According to r2SCAN, FeCl3 (No. 193) has a theoretical band gap of 0.00 eV.
At the PBE level, RbBi2 (Fd-3m) (remark: doubtful: the k-mesh, or the interpolation on it, may be too coarse) shows an average DOS within approximately ±0.2 eV of the Fermi level of 0.671 states/eV per atom.